monoclinic HfO2 (space group P2_1/c), C-on-O substitution complexed with a Zr-on-Hf substitution, charge +4, at a 3-fold site of O, C1 symmetry, local vibrational mode: the highest of 3, mainly a stretch of O-C by r²SCAN (remark: its lab check passed, but had no case like this) => ¹²C→¹³C isotope shift of the harmonic frequency for the defect's C atom -30.7 1/cm, ¹⁶O → ¹⁸O isotope shift of the harmonic frequency for an O atom 1.30 Å from the defect C atom -22.4 1/cm